Simulation summary

Calculations on the (100) surface of Fe2Ni3 (C2/m) (7.1 Å film) with DFT (LDA) yield a density of states within about 0.2 eV of the Fermi energy of 1.129 states/eV per atom, a spin polarisation of the electronic states near the Fermi level of -53.82 % and a largest on-site spin moment of 2.735 μB. With r2SCAN+rVV10, we obtain for an atomically thin sheet of TaWSe<sub>4</sub> (C2/m, No. 12) (2L) a density of states within about 0.2 eV of the Fermi energy of 0.488 states/eV per atom. Calculations on the (010) surface of YNiC2 (Amm2) (9.0 Å film) with DFT (r2SCAN) yield a density of states within about 0.2 eV of the Fermi energy of 0.402 states/eV per atom. With DFT-PBE, we obtain for the CoFe (010) surface (P2<sub>1</sub>/m, No. 11) (12.0 Å slab) a density of states within about 0.2 eV of the Fermi energy of 0.909 states/eV per atom, a spin polarisation of the electronic states near the Fermi level of -66.66 % and a largest on-site spin moment of 2.809 μB. With DFT-PBEsol, we obtain for LiNiSSe (P3m1, No. 156) a density of states within about 0.2 eV of the Fermi energy of 0.645 states/eV per atom. With DFT (r2SCAN), we obtain for a thin film exposing the (001) face of WMo<sub>2</sub> (t<sub>film</sub> ≈ 13 Å, surface ∥ parent {110}_cubic, outermost Mo → Ru) a density of states within about 0.2 eV of the Fermi energy of 1.060 states/eV per atom. With DFT (r2SCAN), we obtain for the Fe<sub>3</sub>Co<sub>2</sub> (0001) surface (R-3m, No. 166) (12.3 Å slab) a density of states within about 0.2 eV of the Fermi energy of 0.541 states/eV per atom, a spin polarisation of the electronic states near the Fermi level of -56.96 % and a largest on-site spin moment of 2.882 μB. With DFT-PBEsol, we obtain for the TiNbN<sub>2</sub> (001) surface (I4<sub>1</sub>/amd, No. 141) (4.3 Å slab) a density of states within about 0.2 eV of the Fermi energy of 0.633 states/eV per atom. Calculations on a thin film exposing the (11-20) face of AsP (approx. thickness 9 Å, Ge instead of the outermost As) with DFT-PBE yield a density of states within about 0.2 eV of the Fermi energy of 0.507 states/eV per atom. Calculations on a thin film exposing the (100) face of ordered PtGe<sub>0.5</sub>Si<sub>0.5</sub> (slab thickness of about 7 Å, indexed in the ordered cell, Ge atoms nearest the surface replaced with Pb) with r2SCAN+SOC yield a density of states within about 0.2 eV of the Fermi energy of 0.375 states/eV per atom. Calculations on the Hf<sub>2</sub>Ta<sub>3</sub>C<sub>5</sub> (110) surface (I4/mmm, No. 139) (4.5 Å slab) with DFT-PBE yield a density of states within about 0.2 eV of the Fermi energy of 0.368 states/eV per atom. With rev-vdW-DF2, we obtain for PdWO4 (Cmmm) (remark: doubtful) a density of states within about 0.2 eV of the Fermi energy of 0.313 states/eV per atom. Calculations on the AuCuSn<sub>2</sub> (11-20) surface (P-6m2, No. 187) (6.3 Å slab) with DFT-PBEsol (remark: doubtful) yield a density of states within about 0.2 eV of the Fermi energy of 0.432 states/eV per atom. Calculations on the (100) surface of WP2 (C2/m) (11.2 Å film) with DFT-PBE yield a density of states within about 0.2 eV of the Fermi energy of 0.463 states/eV per atom. Calculations on ordered W<sub>0.5</sub>Mo<sub>0.5</sub>O<sub>2</sub> (Cmmm, No. 65) with DFT-PBE yield a density of states within about 0.2 eV of the Fermi energy of 0.328 states/eV per atom. With DFT (LDA), we obtain for CoNi<sub>3</sub>B<sub>2</sub> (Fmm2, No. 42) a density of states within about 0.2 eV of the Fermi energy of 0.776 states/eV per atom, a spin polarisation of the electronic states near the Fermi level of -13.49 % and a largest on-site spin moment of 0.429 μB.